Computed values

[r²SCAN] Bi2O3 [P2_1/c]: electrons per atom (filled shells, Bi 6s) = 1.7, band centre from the valence band top (filled shells, Bi 6s) = -8.41 eV, electrons per atom (filled shells, Bi 6p) = 1.4, band centre from the valence band top (filled shells, Bi 6p) = -3.47 eV, electrons per atom (filled shells, O 2p) = 5.0, band centre from the valence band top (filled shells, O 2p) = -2.51 eV
[r²SCAN] V2Y3N6 [I4/mmm]: states at the Fermi level per eV per atom of its element (Y 4d) = 0.15, states at the Fermi level per eV per atom of its element (V 3d) = 0.70, states at the Fermi level per eV per atom of its element (N 2p) = 0.062
[r2SCAN+rVV10 shifted to the HSE06 gap] CsKNpCl6 [P-31c]: refractive index at 589 nm (across c) = 1.69, refractive index at 589 nm (along c) = 1.67
[r²SCAN] Sn3Pd7 [C2/m]: states at the Fermi level = 0.45 per eV per atom